First-principles data

Compound	Space group	Case	observed	Method	Remark	Result
CoPt2Ni3	P-3m1	-	-	DFT-PBEsol	-	density of states within about 0.2 eV of the Fermi level 1.350 states/eV per atom; spin polarisation near the Fermi level -72.31 %; shear modulus (Hill average) 115.2 GPa; Young's modulus (Hill average) 298.4 GPa; elastic constant C11 435.4 GPa; elastic constant C12 173.1 GPa
(100)-oriented BaMnPF surface	P4/nmm	7.9 Å thick	-	LDA+U	-	density of states within about 0.2 eV of the Fermi level 0.481 states/eV per atom; spin polarisation near the Fermi level -28.26 %; largest spin moment on one atom 4.200 μB
(001)-oriented LaRh4Sn6 surface	I-42m	14.4 Å thick	-	DFT-PBEsol	-	density of states within about 0.2 eV of the Fermi level 0.545 states/eV per atom
Fe	P6/mmm	-	Fe (γ (fcc), Fm-3m): ordered moment = 0.7 μB (for Fe, approximate, metastable γ-Fe at low temperature)	DFT-r2SCAN	doubtful: it relaxed to a cell whose proportions differ from the given one's by over 8%	density of states within about 0.2 eV of the Fermi level 0.655 states/eV per atom; mean Fermi velocity 4.585 10⁵ m/s; spin polarisation near the Fermi level -59.56 %; largest spin moment on one atom 2.974 μB